DFT results

Task: estimate the r2SCAN result for Ni2SbTe3 (P-3m1).
Answer: density of states within about 0.4 eV of the Fermi level 0.493 states/eV per atom

Q: What does r2SCAN give for Au6Zn8Ga (R-3)?
A: The density of states within about 0.4 eV of the Fermi level is 0.250 states/eV per atom.

Task: estimate the r2SCAN result for a neutral tellurium vacancy (next to 1 Mo and 2 Ti) in titanium tungsten molybdenum telluride Ti2WMoTe8 (Pmm2) (24-atom supercell).
Answer: density of states within about 0.4 eV of the Fermi level 0.501 states/eV per atom

Q: What does HSE06 give for intermetallic Sr2Ca6IrPd (Fm-3m)?
A: The density of states within about 0.4 eV of the Fermi level is 0.605 states/eV per atom.

Q: What does r2SCAN give for LaNi2GeN (C2/c)?
A: The density of states within about 0.4 eV of the Fermi level is 0.617 states/eV per atom.

Task: estimate the LDA result for the magnesium nickel boride Mg2Ni3B (R-3m).
Answer: density of states within about 0.4 eV of the Fermi level 0.477 states/eV per atom

Q: What does r2SCAN+rVV10 give for scandium substituting for platinum in Cu3Au-type TiPt3 (16.7% Sc doping)?
A: The density of states within about 0.4 eV of the Fermi level is 0.816 states/eV per atom.

Task: estimate the PBEsol result for lithium substituting for manganese in intermetallic MnFePt3Ni3 (P-4m2) (1 of 4 replaced).
Answer: density of states within about 0.4 eV of the Fermi level 0.826 states/eV per atom, spin polarisation near the Fermi level -6.11 %, net spin moment of the cell 34.48 μB and largest spin moment on one atom 3.546 μB

Task: estimate the HSE06 result for a neutral cobalt vacancy in niobium rhodium cobalt antimonide Nb8RhCo2Sb4 (I-42m) (30-atom supercell).
Answer: density of states within about 0.4 eV of the Fermi level 0.527 states/eV per atom

Q: What does LDA give for intermetallic CaTa2Ru3 (P4/mmm)?
A: The density of states within about 0.4 eV of the Fermi level is 0.585 states/eV per atom.

Task: estimate the rev-vdW-DF2 result for zirconium substituting for yttrium in magnesium yttrium rhodium phosphide MgY2Rh4P3 (C222) (1 of 6 replaced).
Answer: density of states within about 0.4 eV of the Fermi level 0.465 states/eV per atom

Task: estimate the PBEsol result for Cu substituting for Co (next to 12 Co) in Co21B6Ge2 (Fm-3m) (1 in 21).
Answer: density of states within about 0.4 eV of the Fermi level 1.032 states/eV per atom, spin polarisation near the Fermi level -37.45 %, net spin moment of the cell 17.43 μB and largest spin moment on one atom 1.175 μB